Simulation summary

Crystal  Space group  System  measured  Method  Remark  Conduction band minimum below the vacuum level [eV]
2H-SiC  P63mc  (10-10) surface, 13.3 Å film, hydrogen-capped  -  PBE0@PBE  -  1.69
ordered MoSe0.5Te1.5  Pmn2_1  nanosheet, 2 layers  -  vdW-DF-C09  doubtful  3.75
BiSb3Se6  -  titanium at the antimony position (Ti_{Sb}) (site 1 of 3) in a sheet, 1 in 6  -  r2SCAN meta-GGA  doubtful  4.78
ordered MoSe1.25S0.25Te0.5  -  nanosheet  -  DFT-LDA  doubtful  3.88
Sn2GeSe6  P-31m  nanosheet, 1 layer  -  GGA-PBE  -  5.34
ordered GaTe0.5Se0.5  P6_3mc  nanosheet, 2 layers  -  r²SCAN+D3(BJ)  doubtful  4.35
ordered Sn0.5Ge0.5SSe  -  nanosheet  -  GGA-PBEsol  doubtful  5.71
Ge(110) surface  -  16.1 Å film, hydrogen-capped  -  BLYP  -  3.65
In3Ga3S2Se4  Cm  nanosheet, 2 layers  -  PBE+D3(BJ)  doubtful  4.30
InBi  F-43m  (110) surface, 4.8 Å film  -  r2SCAN meta-GGA  -  3.66
NaCl-type BaTe(110) surface  -  19.7 Å film  BaTe (cubic, Fm-3m): electron affinity = 1.43 eV (298 K)  RPBE+D3  -  2.51
TiCl3  -  Sn substituting for Ti in a sheet, 1 in 8  -  GGA-PBE  -  5.29
ordered Sn0.5Ge0.5C  -  nanosheet  -  GGA-PBEsol  -  3.04
MgZnSe2  R3m  (11-20) surface, 8.1 Å film  -  r2SCAN meta-GGA  -  3.25
ordered Mg0.5Zn0.5O(100) surface  Pmmn  7.6 Å film  -  revTPSS  -  4.23
Zn2SSe  P3m1  (11-20) surface, 5.8 Å film  -  r²SCAN+D3(BJ)  -  3.25
Sn2SeS3  -  neutral S vacancy in a sheet, 36-atom cell  -  HSE06 hybrid DFT  doubtful  5.10
BiSbSeTe2  P2/m  sheet, 1 layer  -  rev-vdW-DF2  -  4.60
NbOI2  C2  nanosheet, 1 layer  -  optB86b-vdW  -  4.50
LiInS2  -  (11-20) film, about 8 Å thick (on the ordered crystal's own axes), with Te for the outermost S  -  PBE+D3(BJ)  -  3.86
Na3PS4  I-43m  (001) surface, 10.4 Å film  -  GGA-PBEsol  -  3.26
ilmenite-type LiNbO3  R-3  (10-11) surface, 8.7 Å film  LiNbO3 (R3c): electron affinity = 1.5 eV  r²SCAN+D3(BJ)  -  3.52
Sb2Te3  R-3m  nanosheet, 3 layers  -  HSE06 hybrid DFT  -  4.31
TiSiN2O(010) surface  Cc  11.6 Å film  -  GGA-PBEsol  -  3.34